- Nb₃SbS₆ [P6̄2m]: r2SCAN+rVV10 volume 20 Å3/atom
- Ba₄Mn₂Ta₂O₁₁F [P4₂/mmc]: DFT (r2SCAN) volume 14 Å3/atom
- CaNiMoO₄(O₂) [P1̄]: r2SCAN+U volume 12 Å3/atom
- Al2VO5 [Cmcm]: r2SCAN+U volume 10 Å3/atom
- Cu₂HfO₃ [C2/m]: DFT (r2SCAN) volume 13 Å3/atom
- Ca3LaAlAs4 [Pnnm]: DFT (r2SCAN) volume 26 Å3/atom
- Li₄Pt₉H₂₇ [P6/mmm]: DFT (r2SCAN) volume 10 Å3/atom
- Co2HfIn [Fm-3m]: DFT (r2SCAN) volume 15 Å3/atom
- MgSn₂P₂ [R3̄m]: r2SCAN+rVV10 volume 22 Å3/atom
- Zr₂WO₇ [I4/mcm]: r2SCAN+rVV10 volume 15 Å3/atom
- Mn₂FeGe [Cmcm]: DFT (r2SCAN) volume 13 Å3/atom
- Mg₄Co₈Si₁₆O₃₉(CN)F₉ [P1]: r2SCAN+U+rVV10 volume 14 Å3/atom